monoclinic FeBi₂F₈ (space group C2/m, #12)
functional: HLE16
largest on-site spin moment: 3.738 μB

Hf₃RuPd₂, (110) thin film, roughly 9 Å in thickness, outermost Pd sites occupied by Rh
functional: PBEsol
vacuum work function: 4.14 eV

tetragonal MgGeP₂ (space group I-42d, #122), Y_Mg center, substitution level 1/8
functional: HSE06
calculated largest gap near EF: 1.913 eV
calculated energy gap between occupied and unoccupied states: 0.000 eV
measured: undoped MgGeP2 (sphalerite, F-43m): band gap = 2.0 eV

Zr5Pb3P (space group P63/mcm), Se substituting for P, 1 in 4
functional: PBEsol
substitution energy: 0.46 eV

tetragonal Ba₄SbBiO (space group I4mm, #107), (1 0 0) slab, 5.2 Å slab
functional: MACE-MPA-0 (machine-learned potential)
E_surf: 0.33 J/m2

orthorhombic V₅Al (space group Cmmm, #65), (1 0 0) slab, 8.6 Å slab
functional: HSE06
remark: doubtful: it includes the strain energy of another functional's geometry
E_surf: 2.72 J/m2

monoclinic K₃AlO₃ (space group C2/m, #12), Ge_Al center, substitution level 1/4
functional: r²SCAN+rVV10
substitution energy: 4.45 eV

3R-ScAgO₂, (11-20) slab, 6.4 Å slab
functional: HSE06
calculated Eg (direct): 3.727 eV

rhombohedral Ba₂LaRuO₆ (space group R-3, #148), Se_O center, substitution level 1/18
functional: r2SCAN
remark: not the ground state
calculated largest gap near EF: 0.736 eV
calculated energy gap between occupied and unoccupied states: 0.736 eV

monoclinic Cd₂Al₈As₇PS₂ (space group Pm, #6)
functional: PBEsol+D3(BJ)
remark: doubtful: it includes the strain energy of another functional's geometry
enthalpy of formation: -0.44 eV per atom

hexagonal V₄AuAlC₂ (space group P-6m2, #187), (11-20) slab, 5.8 Å slab
functional: EV93
D(E) averaged from about 0.2 eV below to about 0.2 eV above EF: 0.767 states/eV per atom

tetragonal PbTiO₃, Ru_Ti center, substitution level 1/8
functional: r²SCAN+rVV10
substitution energy: 7.23 eV